First-principles data

## Zr2Cu3Ga [R-3m]
DFT-r2SCAN results
average DOS within approximately ±0.2 eV of the Fermi level: 0.628 states/eV per atom
near-E_F spin polarization: 7.19 %